Calculations on Hf3TaN3 (space group R3m) with optB88-vdW yield a density of states within about 0.2 eV of the Fermi energy of 0.467 states/eV per atom.
With DFT-r2SCAN, we obtain for SnCu (space group R-3m) a density of states within about 0.2 eV of the Fermi energy of 0.341 states/eV per atom, an average Fermi velocity of 13.06 10⁵ m/s, a directionally averaged bare plasma frequency of 9.387 eV, an intraband plasma frequency ωp (E ∥ ab) of 10.18 eV, an unscreened plasma frequency along c of 7.547 eV and a product of resistivity and electron mean free path, averaged over directions of 7.755 10⁻¹⁶ Ω m².
Calculations on BaHfBi2 (space group R-3m) with DFT-HSE06 yield a density of states within about 0.2 eV of the Fermi energy of 0.156 states/eV per atom and an average Fermi velocity of 6.099 10⁵ m/s.
With DFT-PBEsol, we obtain for In4NP2As (space group R3m) (external pressure of 8 GPa) a density of states within about 0.2 eV of the Fermi energy of 0.083 states/eV per atom.
Calculations on FePd2Cu (space group P4/mmm) (-1.5% uniaxial strain along [001]) with DFT-HSE06 (remark: doubtful: the cells may be in different spin or electronic states, so their differences needn't come from the stated change) yield a density of states within about 0.2 eV of the Fermi energy of 0.268 states/eV per atom, a DOS spin polarization near EF of -28.56 %, a largest single-site spin moment (m_max) of 3.674 μ_B and a uniaxial stress (+ tensile, − compressive) of 2.588 GPa.
Calculations on FeIrSi2 (space group P4/mmm) with DFT-r2SCAN yield a density of states within about 0.2 eV of the Fermi energy of 0.406 states/eV per atom and an average Fermi velocity of 5.430 10⁵ m/s.
Calculations on Nd2PtPdP2 (space group P-6m2) (fixed La2PtPdP2 cell) with DFT-PBEsol (remark: doubtful) yield a density of states within about 0.2 eV of the Fermi energy of 2.291 states/eV per atom.
Calculations on Ta2W3Mn (space group R-3m) (fixed Ta2V3Mn cell) with DFT-HSE06 yield a density of states within about 0.2 eV of the Fermi energy of 0.789 states/eV per atom.